DFT results

## ScSi (scandium monosilicide) [Cmcm, #63], 0.2 at.% Sc-rich
r2SCAN + transition-state theory with r2SCAN vibrations results
remark: this method missed its lab check on diffusion in compounds; a lower path may exist
activation energy for net-transport (non-tracer) diffusion of Sc along the c axis at 300 °C: 1.97 eV
log10 D_Sc (cm²/s) at 100 °C, ∥ c, net transport, not tracer: -30.4
log10 D_Sc (cm²/s) at 300 °C, ∥ c, net transport, not tracer: -21.1
log10 D_Sc (cm²/s) at 400 °C, ∥ c, net transport, not tracer: -18.6
D0,c(Sc), net-transport diffusivity, not tracer: 0.0002 cm²/s
Va of D_Sc parallel to the c-axis (net-transport diffusivity, not tracer): 0.29 atomic volumes